Compound	Space group	Case	Functional	Remark	Result	lab value
NOSc2	No. 12	-	DFT-r2SCAN	-	a 5.463 angstrom; lattice parameter b 3.155 angstrom; cell length c 5.496 angstrom; ρ_calc 4.455 g/cm3; average distance from each atom to its closest neighbor 2.218 angstrom; mean nearest-neighbour (NN) distance of oxygen for a coordination number of 6 2.273 angstrom	-
magnesium acetylide	No. 136	-	r2SCAN+rVV10	-	a 3.926 angstrom; cell length c 4.899 angstrom; ρ_calc 2.126 g/cm3; average distance from each atom to its closest neighbor 1.549 angstrom	a = 3.92, c = 5.02 Å (tetragonal), density 2.1 g/cm³ (tetragonal)
HP-bismuth(III) oxide	No. 159	-	DFT-r2SCAN	-	a 7.803 angstrom; cell length c 6.085 angstrom; ρ_calc 9.645 g/cm3; average distance from each atom to its closest neighbor 2.122 angstrom	Bi2O3 (monoclinic, P21/c): density 9200 kg/m³, or 9.2 g/cm³
CsS3Si	No. 2	[100] axis strained uniaxially by -0.75%	DFT-r2SCAN	-	a 6.167 angstrom; lattice parameter b 7.033 angstrom; cell length c 7.812 angstrom; ρ_calc 3.016 g/cm3; average distance from each atom to its closest neighbor 2.421 angstrom; shortest S–X distance (X in the first shell) 2.144 angstrom	-
wurtzite boron phosphide	-	[11-20] axis strained uniaxially by +1%	DFT-r2SCAN	-	a 3.193 angstrom; cell length c 5.288 angstrom; ρ_calc 2.956 g/cm3; average distance from each atom to its closest neighbor 1.958 angstrom; shortest P–X distance (X in the first shell) 1.958 angstrom; d_max from P to its first coordination shell 1.980 angstrom	unstrained BP (cubic, F-43m): density 2.97 g/cm³
intermetallic Hf2GaBi3	No. 115	biaxially strained by -1.5% in the (001) plane	DFT-r2SCAN	-	a 3.986 angstrom; cell length c 8.910 angstrom; ρ_calc 12.36 g/cm3; average distance from each atom to its closest neighbor 2.958 angstrom; shortest Ga–X distance (X in the first shell) 2.819 angstrom; d_max from Ga to its first coordination shell 3.035 angstrom	-
silver aluminium selenide	No. 156	[1-100] axis strained uniaxially by +1.5%	DFT-HSE06	-	a 3.759 angstrom; cell length c 7.127 angstrom; ρ_calc 5.632 g/cm3; average distance from each atom to its closest neighbor 2.546 angstrom; shortest Al–X distance (X in the first shell) 2.516 angstrom; d_max from Al to its first coordination shell 2.664 angstrom	unstrained AgAlSe2 (chalcopyrite, I-42d): density 5.07 g/cm³ (X-ray)
Hf3Zn2In	P4/mmm	-	DFT-r2SCAN	-	a 3.043 angstrom; cell length c 12.26 angstrom; ρ_calc 11.43 g/cm3; average distance from each atom to its closest neighbor 2.892 angstrom	-
YAgSeS	P3m1	-	DFT-HSE06	-	a 4.102 angstrom; cell length c 20.54 angstrom; ρ_calc 5.123 g/cm3; average distance from each atom to its closest neighbor 2.643 angstrom	-
NbS4Te2W2	No. 8	under an applied pressure of 3 GPa	r2SCAN+D3(BJ)	-	a 15.68 angstrom; lattice parameter b 3.324 angstrom; cell length c 7.257 angstrom; ρ_calc 7.925 g/cm3; average distance from each atom to its closest neighbor 2.473 angstrom; shortest Te–X distance (X in the first shell) 2.686 angstrom	-
scandium tantalate	No. 119	[001] axis strained uniaxially by -1.5%	DFT-r2SCAN	-	a 3.948 angstrom; cell length c 10.12 angstrom; ρ_calc 6.104 g/cm3; average distance from each atom to its closest neighbor 1.991 angstrom; shortest Sc–X distance (X in the first shell) 2.053 angstrom; d_max from Sc to its first coordination shell 2.224 angstrom	-
AlAsGaN	No. 156	-	DFT-r2SCAN	-	a 3.577 angstrom; cell length c 11.73 angstrom; ρ_calc 4.743 g/cm3; average distance from each atom to its closest neighbor 2.074 angstrom	-
zinc tantalum vanadium oxide (ZnTaVO6)	No. 1	biaxially strained by +2% in the (001) plane	DFT-PBEsol	-	a 3.813 angstrom; lattice parameter b 5.425 angstrom; cell length c 6.768 angstrom; ρ_calc 4.933 g/cm3; average distance from each atom to its closest neighbor 1.796 angstrom; shortest Zn–X distance (X in the first shell) 1.897 angstrom	-
potassium lithium bismuth antimonide (K2Li4BiSb)	No. 25	[001] axis strained uniaxially by -2.25%	DFT-HSE06	-	a 4.798 angstrom; lattice parameter b 7.234 angstrom; cell length c 6.451 angstrom; ρ_calc 3.238 g/cm3; average distance from each atom to its closest neighbor 2.961 angstrom; shortest K–X distance (X in the first shell) 3.442 angstrom	-
F2Mn2OSr2Te2	No. 139	[110] axis strained uniaxially by -1.5%	DFT-HSE06	-	a 4.203 angstrom; cell length c 20.70 angstrom; ρ_calc 5.397 g/cm3; average distance from each atom to its closest neighbor 2.478 angstrom; shortest O–X distance (X in the first shell) 2.102 angstrom; d_max from O to its first coordination shell 2.102 angstrom	-
intermetallic Sc3PdNi2	No. 123	-	DFT-r2SCAN	-	a 3.185 angstrom; cell length c 9.669 angstrom; ρ_calc 6.074 g/cm3; average distance from each atom to its closest neighbor 2.747 angstrom	-
calcium rhodium nitride (CaRhN)	No. 123	-	DFT-r2SCAN	-	a 3.587 angstrom; cell length c 3.749 angstrom; ρ_calc 5.406 g/cm3; average distance from each atom to its closest neighbor 2.095 angstrom; mean nearest-neighbour (NN) distance of calcium for a coordination number of 4 2.536 angstrom	-
C3GeSi4	No. 121	[001] axis strained uniaxially by -0.8%	DFT-r2SCAN	-	a 4.674 angstrom; cell length c 9.152 angstrom; ρ_calc 3.671 g/cm3; average distance from each atom to its closest neighbor 1.964 angstrom; shortest Ge–X distance (X in the first shell) 2.237 angstrom; d_max from Ge to its first coordination shell 2.237 angstrom	-
tin silicide (SnSi3)	No. 160	biaxially strained by -1.6% in the (0001) plane	DFT-r2SCAN	-	a 3.979 angstrom; cell length c 20.04 angstrom; ρ_calc 3.680 g/cm3; average distance from each atom to its closest neighbor 2.401 angstrom; shortest Si–X distance (X in the first shell) 2.341 angstrom; d_max from Si to its first coordination shell 2.598 angstrom	-
francium platinum fluoride (FrPtF6)	No. 166	biaxially strained by +2% in the (0001) plane	DFT-r2SCAN	doubtful: two programs disagree under PBEsol	a 5.885 angstrom; cell length c 15.54 angstrom; ε⊥ (normal to the (0001) plane) -1.913 %	-
scandium indium nitride (ScInN2)	No. 59	[001] axis strained uniaxially by -1%	DFT-r2SCAN	-	a 3.263 angstrom; lattice parameter b 4.614 angstrom; cell length c 6.384 angstrom; ρ_calc 6.489 g/cm3; average distance from each atom to its closest neighbor 2.254 angstrom; shortest Sc–X distance (X in the first shell) 2.220 angstrom	-
Cu5Sn	F-43m	-	DFT-r2SCAN	-	a 6.847 angstrom; ρ_calc 9.030 g/cm3; average distance from each atom to its closest neighbor 2.553 angstrom	-
cadmium(II) oxide	No. 160	[0001] axis strained uniaxially by +2%	DFT-r2SCAN	-	a 3.590 angstrom; cell length c 26.40 angstrom; ρ_calc 6.512 g/cm3; average distance from each atom to its closest neighbor 2.197 angstrom; shortest Cd–X distance (X in the first shell) 2.196 angstrom; d_max from Cd to its first coordination shell 2.210 angstrom	unstrained CdO (monteponite, Fm-3m): density 8.2386 g/cm³ (X-ray)
LiBaAs	P-6m2	-	DFT-PBEsol	-	a 4.481 angstrom; cell length c 4.517 angstrom; ρ_calc 4.635 g/cm3; average distance from each atom to its closest neighbor 2.869 angstrom	-